| formula | symmetry | case | theory | remark | surface energy [J/m²] |
|---|---|---|---|---|---|
| (11-20)-oriented WNbSi2C4 surface | P3m1 | 7.8 Å film | DFT (r2SCAN) | - | 1.9 |
| (100)-oriented GaRh3 surface | Pmmn | 4.4 Å film | hybrid DFT (HSE06) | doubtful: it includes the strain energy of another functional's geometry | 1.7 |
| (100)-oriented OsSbTe surface | P21/c | 12.1 Å film | DFT (r2SCAN) | - | 1.1 |
| (001)-oriented PdSr2 surface | Pnma | 4.8 Å film | r2SCAN+SOC | doubtful: it includes the strain energy of another functional's geometry | 0.3 |
| (100)-oriented PtIrCaSi2 surface | P4/nmm | 6.1 Å film | DFT (r2SCAN) | - | 1.6 |
| (110)-oriented GaRuCrV surface | F-43m | 4.2 Å film | DFT (r2SCAN) | doubtful: it includes the strain energy of another functional's geometry | 2.1 |
| (100)-oriented In2AgAu6 surface | P42/mnm | 8.9 Å film | hybrid DFT (HSE06) | doubtful: it includes the strain energy of another functional's geometry | 0.9 |
| (100)-oriented AuCs5Br4 surface | I4/mmm | 10.2 Å film | DFT (PBEsol) | - | 0.2 |
| (100)-oriented Nb3TiC2N2 surface | I4/mmm | 8.8 Å film | optB88-vdW | doubtful: it includes the strain energy of another functional's geometry | 1.7 |
| (10-10)-oriented AuNiPd2 surface | R-3m | 4.0 Å film | hybrid DFT (HSE06) | doubtful: it includes the strain energy of another functional's geometry | 1.4 |
| (100)-oriented Au2YMg2 surface | I4/mmm | 4.0 Å film | r2SCAN+SOC | doubtful: it includes the strain energy of another functional's geometry | 1.1 |
| (001)-oriented SnAu surface | Pnma | 5.6 Å film | HSEsol | doubtful: it includes the strain energy of another functional's geometry | 0.6 |